DFT results

| Crystal | Symmetry | Method | Theoretical energy band gap [eV] | measured |
|---|---|---|---|---|
| In3Se2 | Fdd2 | HSE | 0.0 | - |
| Y12Si5S28 | P1 | HSE | 2.7 | Y6Si2.5S14 (alloy, hexagonal, P63): band gap = 2.4 eV |